Calculated properties

formula, system, method, remark, result
vacuum-separated HfO2 (112) slab containing 8 cation planes and constructed from the tetragonal structure (space group P42/nmc), "indexed on a 3.6 × 3.6 × 5.2 Å cell, with 3 HF taken up on each face per 36 Å² cell", r2SCAN+rVV10, not checked against measurements; it may have no barrier to the lower form; only metastable, mean bond length of OH bound to 2 cations (at the surface) 2.14 Å; mean Bader charge of OH bound to 2 cations (at the surface) -0.67 e; mean bond length of H2O bound to 1 cation (at the surface) 2.24 Å; mean Bader charge of H2O bound to 1 cation (at the surface) 0.06 e
isolated slab with 8 metal-atom layers built from bulk ferroelectric Pca21 Hf0.5Zr0.5O2 in the (111) orientation, "polar axis c, Hf and Zr in alternate planes, with 4 H2O taken up on each face and 1 × (H⁺ taken off on the positive face and H⁺ added on the negative face) per 45 Å² cell", r2SCAN+rVV10, not checked against measurements, mean bond length of OH bound to 2 cations (at the polarization's negative face) 2.21 Å; mean Bader charge of OH bound to 2 cations (at the polarization's negative face) -0.70 e; mean Bader charge of H2O bound to no cations (at the polarization's negative face) -0.02 e; mean bond length of H2O bound to 1 cation (at the polarization's negative face) 2.32 Å; mean Bader charge of H2O bound to 1 cation (at the polarization's negative face) 0.01 e
a free-standing (001) film of 6 cation layers cut from θ (C2/m) Al2O3, "indexed on a 11.8 × 2.9 × 5.6 Å cell, 2×1 cell, with 5 H2O taken up on each face per 34 Å² cell", r2SCAN+rVV10, not checked against measurements, mean bond length of OH bound to 2 cations (at the surface) 1.85 Å; mean Bader charge of OH bound to 2 cations (at the surface) -0.86 e; mean Bader charge of H2O bound to no cations (at the surface) 0.00 e
a free-standing (111) film of 5 cation layers cut from polar orthorhombic (Pca21) ZrO2, "polar axis c, at -1.5% biaxial strain, with 1 × (OH⁻ added on the positive face and H⁺ added on the negative face) per 44 Å² cell", r2SCAN+rVV10, not checked against measurements, mean bond length of OH bound to 2 cations (at the polarization's positive face) 2.25 Å; mean Bader charge of OH bound to 2 cations (at the polarization's positive face) -0.69 e